Formula & Space group & Case & Functional & Result \\
\hline
BaAu$_{2}$AlGa & Pmm2 & +1.2% shear strain between [010] and [001] & vdW-DF2 & DOS within ~0.2 eV of E$_{F}$ 0.601 states/eV per atom \\
Ru$_{2}$NiAl$_{3}$ & P4/mmm & - & PBEsol & DOS within ~0.2 eV of E$_{F}$ 0.588 states/eV per atom \\
HfZrTaS6 & R3 & on the lattice of HfZrTaSe6 & r2SCAN+D3(BJ) & DOS within ~0.2 eV of E$_{F}$ 0.529 states/eV per atom \\
W2RuCo5 & Amm2 & -1.5% uniaxial strain along [010] & r2SCAN & DOS within ~0.2 eV of E$_{F}$ 0.842 states/eV per atom; strain-induced change in total energy 3.841 meV per atom; axial stress under uniaxial loading (tensile positive) -7.033 GPa \\